DFT results

According to r2SCAN molecular dynamics, the Si recoil in Si (silicon) [Fd-3m, no. 227] (PKA coordinated by 4 Si, 144-atom supercell, 0 K, recoil direction [-1 0.19 0], 47° from the direction to a bonded neighbor, impact parameter 1.5 Å with the Si atom 4.3 Å ahead) (remark: not checked against measurements; may be too low, as the damage wasn't relaxed; from the kinematics of one head-on collision with a free atom) has a minimum hydrogen ion kinetic energy to reach the recoil threshold for any stable defect of 161 eV, a minimum helium ion kinetic energy to reach the recoil threshold for any stable defect of 49.5 eV, a minimum boron ion kinetic energy to reach the recoil threshold for any stable defect of 26.9 eV, a minimum fluorine ion kinetic energy to reach the recoil threshold for any stable defect of 22.4 eV, a minimum argon ion kinetic energy to reach the recoil threshold for any stable defect of 22.3 eV and a minimum arsenic ion kinetic energy to reach the recoil threshold for any stable defect of 27.2 eV.
At the r2SCAN molecular dynamics level, the N recoil in Si3N4 (silicon nitride) (β-phase Si3N4, primary knock-on atom off the C3 axes, 3-fold coordinated by Si, 182-atom simulation cell at 0 K, launched in the [-0.17 0.03 0.14 1] direction, 56° from head-on with a bonded neighbour, aimed to miss the Si atom 1.0 Å ahead by 1.4 Å) (remark: not checked against measurements; from the kinematics of one head-on collision with a free atom) shows a minimum hydrogen ion kinetic energy to reach the recoil threshold for any stable defect of 78.6 eV, a minimum helium ion kinetic energy to reach the recoil threshold for any stable defect of 28.5 eV, a minimum boron ion kinetic energy to reach the recoil threshold for any stable defect of 20.0 eV, a minimum fluorine ion kinetic energy to reach the recoil threshold for any stable defect of 20.2 eV, a minimum argon ion kinetic energy to reach the recoil threshold for any stable defect of 25.6 eV and a minimum arsenic ion kinetic energy to reach the recoil threshold for any stable defect of 37.1 eV.
According to r2SCAN molecular dynamics, the As recoil in GaAs (gallium(III) arsenide) [F-43m, no. 216] (T = 0 K, N = 144 atoms, CN = 4 (Ga), PKA direction [-0.08 -1 -0.75], 33° off the PKA→Ga bond vector, impact parameter b = 0.6 Å to As 4.0 Å ahead) (remark: not checked against measurements; from the kinematics of one head-on collision with a free atom) has a minimum hydrogen ion kinetic energy to reach the recoil threshold for any stable defect of 452 eV, a minimum helium ion kinetic energy to reach the recoil threshold for any stable defect of 123 eV, a minimum boron ion kinetic energy to reach the recoil threshold for any stable defect of 53.8 eV, a minimum fluorine ion kinetic energy to reach the recoil threshold for any stable defect of 36.7 eV, a minimum argon ion kinetic energy to reach the recoil threshold for any stable defect of 26.1 eV and a minimum arsenic ion kinetic energy to reach the recoil threshold for any stable defect of 23.7 eV.
According to r2SCAN molecular dynamics, the O recoil in HfO2 (hafnium dioxide) (monoclinic baddeleyite structure, axes a < b < c, β = 99°, bonded to 4 Hf, 192-atom cell at 0 K, kicked along [-1 0.34 0.28], 20° from pointing at a bonded neighbour, on a line that passes 0.7 Å from the Hf atom 2.0 Å ahead) (remark: this method missed its lab check in oxides; the pseudopotentials are a few % off in the closest collision; from the kinematics of one head-on collision with a free atom) has a minimum hydrogen ion kinetic energy to reach the recoil threshold for any stable defect of 127 eV, a minimum helium ion kinetic energy to reach the recoil threshold for any stable defect of 44.4 eV, a minimum boron ion kinetic energy to reach the recoil threshold for any stable defect of 29.5 eV, a minimum fluorine ion kinetic energy to reach the recoil threshold for any stable defect of 28.6 eV, a minimum argon ion kinetic energy to reach the recoil threshold for any stable defect of 34.8 eV and a minimum arsenic ion kinetic energy to reach the recoil threshold for any stable defect of 49.0 eV.
According to r2SCAN molecular dynamics, the C recoil in C (carbon) [Fd-3m, no. 227] (primary knock-on atom with 4 bonds to carbon, 0 K simulation cell of 184 atoms, launched roughly 3° off [-1-1-1] and 69° from head-on toward a bonded neighbor, launch line passing 0.2 Å from the carbon atom 4.6 Å ahead) (remark: not checked against measurements; from the kinematics of one head-on collision with a free atom) has a minimum hydrogen ion kinetic energy to reach the recoil threshold for any stable defect of 109 eV, a minimum helium ion kinetic energy to reach the recoil threshold for any stable defect of 41.5 eV, a minimum boron ion kinetic energy to reach the recoil threshold for any stable defect of 31.2 eV, a minimum fluorine ion kinetic energy to reach the recoil threshold for any stable defect of 32.8 eV, a minimum argon ion kinetic energy to reach the recoil threshold for any stable defect of 43.7 eV and a minimum arsenic ion kinetic energy to reach the recoil threshold for any stable defect of 65.3 eV.
According to r2SCAN molecular dynamics, the S recoil in MoS2 (molybdenum(IV) sulfide) (2H phase, PKA bonded to 3 Mo atoms, 150-atom cell at 0 K, r2SCAN+rVV10 lattice constants, PKA launched ~3° off [000-1] and 128° from the vector to a bonded neighbour, aimed 0.2 Å wide of the Mo atom 4.7 Å in front) (remark: not checked against measurements; from the kinematics of one head-on collision with a free atom) has a minimum hydrogen ion kinetic energy to reach the recoil threshold for any stable defect of 67.1 eV, a minimum helium ion kinetic energy to reach the recoil threshold for any stable defect of 20.1 eV, a minimum boron ion kinetic energy to reach the recoil threshold for any stable defect of 10.5 eV, a minimum fluorine ion kinetic energy to reach the recoil threshold for any stable defect of 8.49 eV, a minimum argon ion kinetic energy to reach the recoil threshold for any stable defect of 8.03 eV and a minimum arsenic ion kinetic energy to reach the recoil threshold for any stable defect of 9.45 eV.
According to r2SCAN molecular dynamics, the Ge recoil in Ge (germanium) [Fd-3m, no. 227] (PKA coordinated by 4 Ge, 144-atom supercell, 0 K, recoil direction [-1 -0.32 -0.49], 54° from the direction to a bonded neighbor, impact parameter 0.6 Å with the Ge atom 4.7 Å ahead) (remark: not checked against measurements; from the kinematics of one head-on collision with a free atom) has a minimum hydrogen ion kinetic energy to reach the recoil threshold for any stable defect of 254 eV, a minimum helium ion kinetic energy to reach the recoil threshold for any stable defect of 69.2 eV, a minimum boron ion kinetic energy to reach the recoil threshold for any stable defect of 30.4 eV, a minimum fluorine ion kinetic energy to reach the recoil threshold for any stable defect of 20.8 eV, a minimum argon ion kinetic energy to reach the recoil threshold for any stable defect of 15.0 eV and a minimum arsenic ion kinetic energy to reach the recoil threshold for any stable defect of 13.7 eV.
According to r2SCAN molecular dynamics, the Al recoil in Al2O3 (aluminium oxide) (corundum structure, PKA coordinated by 6 O, 190-atom supercell, T = 0 K, recoil direction about 3° from [0001] and 46° from the direction to a bonded neighbor, impact parameter 0.1 Å with the Al atom 2.6 Å ahead) (remark: this method missed its lab check in oxides; from the kinematics of one head-on collision with a free atom) has a minimum hydrogen ion kinetic energy to reach the recoil threshold for any stable defect of 187 eV, a minimum helium ion kinetic energy to reach the recoil threshold for any stable defect of 57.8 eV, a minimum boron ion kinetic energy to reach the recoil threshold for any stable defect of 31.8 eV, a minimum fluorine ion kinetic energy to reach the recoil threshold for any stable defect of 26.8 eV, a minimum argon ion kinetic energy to reach the recoil threshold for any stable defect of 27.0 eV and a minimum arsenic ion kinetic energy to reach the recoil threshold for any stable defect of 33.4 eV.